the aqueous reaction HF + AlCl2(AsH2)(H2O) → AsH3 + AlFCl2(H2O), undissociated molecules at 1 mol/L in pure water, no explicit solvent
functional: LC-ωPBE-D3(BJ)/SMD//B3LYP-D4
remark: checked against only a few measurements; the continuum hydrates HF too weakly
reaction free energy at 25 °C: -125.2 kJ/mol

solution-phase reaction HF + Ge(GeH3)3(OGeH3) → GeF(GeH3)2(OGeH3) + GeH4 (solvent: water), 1 molar in pure water, molecules treated as undissociated, explicit solvent omitted
functional: LC-ωPBE-D3(BJ)/SMD//B3LYP-D4
remark: checked against only a few measurements; the continuum hydrates HF too weakly
reaction free energy at 25 °C: -41.0 kJ/mol

aqueous reaction H6F2O4Si4 (SMILES F[Si]1(F)O[SiH2]O[SiH2]O[SiH2]O1) + H3PO4 → SiF2(OP(O)(OH)2)(OSiH2OSiH2OSiH2OH), 1 molar in pure water, molecules treated as undissociated, explicit solvent omitted
functional: ωB97M-V/C-PCM//B3LYP-D4
remark: checked against only a few measurements
reaction free energy at 25 °C: 38.2 kJ/mol

the aqueous reaction S(O)2(OH)(OOH) + GeH(OH)2(SiH3) → H2SO4 + GeH(OH)2(OSiH3), undissociated molecules at 1 mol/L in pure water, no explicit solvent
functional: ωB97M-V/SMD//B3LYP-D4
remark: checked against only a few measurements
reaction free energy at 25 °C: -476.8 kJ/mol
electronic energy change of the reaction: -481.4 kJ/mol

solution-phase reaction SiHF2(SiH3) + NH2OH → SiF2(ONH2)(SiH3) + H2 (solvent: water), 1 molar in pure water, molecules treated as undissociated, explicit solvent omitted
functional: PBE0-D3(BJ)/SMD//B3LYP-D4
remark: checked against only a few measurements
reaction free energy at 25 °C: -70.0 kJ/mol